amorphous HfO<sub>2</sub> with 6.7 OH/nm², full inhibitor layer of (3-aminopropyl)triethoxysilane (bound by APTES + H* → SiC7H18NO2* + C2H6O), 1.19 nm² cell, 1.7 molecules per nm²
functional: r2SCAN+rVV10
remark: one patch of a glass that a learned potential made
top of the occupied states of the slab on the absolute (vacuum) energy scale: -5.21 eV
E<sub>CBM</sub> − E<sub>vac</sub> of the slab: -0.85 eV